First-principles data

HISS run on monoclinic HfO2 [P21/c], Li on Hf's site, net spin 2 μB at charge +1 and 1 μB at charge 0 (remark: the same atoms are lower as another defect; the host also self-traps holes; such values missed their lab check) finished: E_opt (vertical), hole photoionization to the valence band from charge +1 = 2.86 eV